Calculated properties

- O vacancy with added H near the interface of orthorhombic Hf0.5Zr0.5O2(100) on amorphous SiO2, 0.7 Å into the orthorhombic Hf0.5Zr0.5O2 from interface 1: HISS (remark: one site in one model; the passivant doesn't stay bonded at the defect; includes a wider rearrangement of the stack; its depth differs with its charge; the same calculation in HSE06 missed its lab check) trap energy above the o-Hf0.5Zr0.5O2 valence band maximum, +3/+1 transition 4.10 eV